Simulation summary

| Compound | Symmetry | Method | Result |
|---|---|---|---|
| CoNi₂Ge₂ | #62 | r2SCAN | volumetric mass density 8.55 g/cm³; E_hull (compound itself excluded from the hull) 18 meV per atom; E_coh 4.55 eV per atom; density of states at the Fermi energy 0.37 per eV per atom |
| BaSrPb₂Cd₄O₈ | #139 | r2SCAN | volumetric mass density 8.01 g/cm³; E_hull (compound itself excluded from the hull) 195 meV per atom; E_coh 3.77 eV per atom; density of states at the Fermi energy 0.06 per eV per atom |
| ZrSnGe₂ | #12 | r2SCAN | volumetric mass density 7.02 g/cm³; E_hull (compound itself excluded from the hull) 73 meV per atom; E_coh 4.57 eV per atom; density of states at the Fermi energy 0.29 per eV per atom |
| Zr₃TaRe₆Zn₂ | #156 | r2SCAN | volumetric mass density 14.11 g/cm³; E_hull (compound itself excluded from the hull) 68 meV per atom; E_coh 6.43 eV per atom; density of states at the Fermi energy 0.40 per eV per atom |
| Zn2Ti2O5 | C2/m | r2SCAN+U | volumetric mass density 4.72 g/cm³ |
| MoH2F8 | C2 | r2SCAN+rVV10 | volumetric mass density 3.06 g/cm³; E_hull (compound itself excluded from the hull) 49 meV per atom; E_coh 3.90 eV per atom |
| Ti8Rh7Bi8 | F-43m | r2SCAN+rVV10 | volumetric mass density 9.80 g/cm³; E_coh 4.89 eV per atom |
| TaO₂(NO₃) | #67 | r2SCAN+rVV10 | volumetric mass density 3.94 g/cm³; E_hull (compound itself excluded from the hull) 140 meV per atom; E_coh 5.44 eV per atom |